Computed values

| compound | symmetry | case | experiment | theory | remark | result |
|---|---|---|---|---|---|---|
| Ta₃TiNb₁₀Pd₂ | Pmmm | - | - | r2SCAN | - | DOS near E_F (about ±0.4 eV) 1.102 states/eV per atom; mixing energy relative to Ta₂Nb₅Pd and Ti₂Nb₅Pd in the I4/mmm structure 0.517 meV/atom |
| Au₄Ag₃In₂ | - | (001) thin film, ca. 8 Å thick, in the ordered crystal's own setting, outermost Ag sites occupied by Sn | - | PBEsol | - | average nearest-neighbour interatomic distance 2.795 Å; thickness t measured between outermost atomic centres 7.752 Å; first-neighbor distance from a substitutional site to the film's host atoms 2.755 Å |
| Mo2GaC MAX phase | P63/mmc | (10-10) surface, 7.9 Å film | - | r2SCAN | - | vacuum work function 4.29 eV |
| Zr₃Fe₂Ir (110) surface | P4/mmm | 4.5 Å thick layer | - | LDA | - | DOS near E_F (about ±0.2 eV) 1.297 states/eV per atom; spin polarization near E_F -43.61 %; max. atomic spin moment m_s 1.633 μ_B |
| Mg₃MnN₃ | P3 | - | - | PBEsol | - | unit-cell parameter a 6.718 Å; c-axis length 4.331 Å |
| Ga₆P₄AsSb | Pm | neutral P-on-Ga antisite (P_Ga) (site 1 of 6), cell size N_atoms = 24 | - | r2SCAN | - | average outward movement of the atoms coordinating the defect site -0.009 Å; largest host-atom relaxation distance 0.167 Å |
| BaAgSi | - | (112̄0) thin film, ~11 Å thick, indexed on the ordered crystal's axes | - | HSE06 | - | vacuum work function 3.18 eV |
| MgMnAu₁₄ | P4/mmm | neutral interstitial O (Oᵢ), cell size N_atoms = 32 | - | r2SCAN+rVV10 | - | DOS near E_F (about ±0.4 eV) 0.285 states/eV per atom; spin polarization near E_F -6.91 % |
| CoNiSnSb | Pmma | - | - | SevenNet-0 (machine-learned potential) | - | cell volume per atom 17.3 Å^3/atom |
| LaZrGe | P4/nmm | - | - | HSE06 | - | DOS near E_F (about ±0.4 eV) 0.914 states/eV per atom |
| Sr₃Mg₂Zn₇ | C2/m | - | - | r2SCAN | - | DOS near E_F (about ±0.4 eV) 0.476 states/eV per atom |
| Pt₃Se₄Te₂ | R3 | - | - | rev-vdW-DF2 | - | DOS near E_F (about ±0.4 eV) 0.363 states/eV per atom |
| delta-Pd₂Al₃ | - | Cd-on-Pd substitution (Cd_Pd), 1 out of 18 | - | HSE06 | - | DOS near E_F (about ±0.4 eV) 0.196 states/eV per atom |
| VMo₂NbSe₈ | P6̄m2 | As-on-Se substitution (As_Se) (site 4 of 4), 1 out of 24 | - | rVV10 | doubtful | substitution energy 1.52 eV |
| orthorhombic LuFeO3 | Pnma | (100) surface, 8.3 Å film | - | HSE06 | - | electron affinity 3.62 eV |
| SnBiTe₃ | P3̄1m | - | - | rev-vdW-DF2 | - | cell volume per atom 35.9 Å^3/atom |
| InAl₂P₃ (010) surface | Cc | 5.9 Å thick layer | - | HISS | - | calculated minimum direct band gap 1.563 eV |
| HfTiCu₃ (100) surface | P4/nmm | 9.5 Å thick layer | - | PBEsol | - | DOS near E_F (about ±0.2 eV) 0.711 states/eV per atom |
| RhCu₄Zn₅ (101) surface | P4/mmm | 8.7 Å thick layer | - | r2SCAN | - | DOS near E_F (about ±0.2 eV) 0.352 states/eV per atom |
| ordered AlAs₀.₆Sb₀.₄ | Cm | - | - | HSE06 | - | calculated maximum gap around the Fermi energy 1.665 eV; calculated energy of the lowest unoccupied state relative to the highest occupied state 1.665 eV |
| zinc telluride (ZnTe) | P6₄22 | Pb-on-Zn substitution (Pb_Zn), 1 out of 12 | - | r2SCAN | doubtful | substitution energy 0.74 eV |
| ZrCoZn₄ | Pmma | - | - | rMS-RPBEl | - | DOS near E_F (about ±0.4 eV) 0.483 states/eV per atom |
| Mg2ZrTi | - | (110) film, about 8 Å thick, with Li for the outermost Mg | - | PBEsol | - | net spin moment 0.23 μ_B/atom |
| ordered Sn₀.₁₂₅Ge₀.₂₅Si₀.₆₂₅ | Amm2 | C-on-Sn substitution (C_Sn), 1 out of 4 | - | PBEsol | - | substitution energy 0.78 eV |
| ScCu5 | P6/mmm | Ag substituting for Cu (6-fold site), 1 in 30 | - | r2SCAN+rVV10 | - | DOS near E_F (about ±0.4 eV) 0.536 states/eV per atom |
| bismuth selenide (Bi₂Se₃) | P2₁/m | - | Bi2Se3 (tetradymite, R-3m): band gap = 0.27 eV (298 K) | HSEsol | - | calculated minimum direct band gap 1.552 eV |
| PdNi₂Si₄ | R3̄m | Al-on-Si substitution (Al_Si) (9-fold site), 1 out of 16 | - | r2SCAN+SOC | - | DOS near E_F (about ±0.4 eV) 0.266 states/eV per atom |
| Sc₂ZrO | P6₃/mmc | - | - | r2SCAN | - | unit-cell parameter a 3.188 Å; c-axis length 15.81 Å; density ρ 4.705 g/cm³; average nearest-neighbour interatomic distance 2.482 Å; minimum nearest-neighbour distance 2.247 Å |
| ordered Mg₀.₂Cd₀.₄Hg₀.₄S | Imm2 | neutral vacancy on the Hg sublattice (V_Hg) (site 2 of 2), 30-atom cell, chemical potentials of the pure elements | - | r2SCAN | - | ΔE_f 3.14 eV |
| Ti₈GaC₄ | C2/m | Sc-on-Ti substitution (Sc_Ti) (site 2 of 2), 1 out of 16 | - | r2SCAN-L | doubtful: it includes the strain energy of another functional's geometry | substitution energy 0.25 eV |
| Rb₄GaI₅ (100) surface | I4 | 22.5 Å thick layer | - | PBEsol | - | electron affinity 1.92 eV |
| Ag₄In | R3̄m | - | - | r2SCAN | - | calculated electronic band gap 0.00 eV |